hexagonal AuCuAl2O4 (P-6m2), external pressure of 4 GPa; AM05; volume 10.3 Å³/atom
hexagonal SrPt2Hg3 (P6/mmm); SevenNet-l3i5 (machine-learned potential) (remark: without LO-TO splitting); highest zone-center phonon 160 cm-1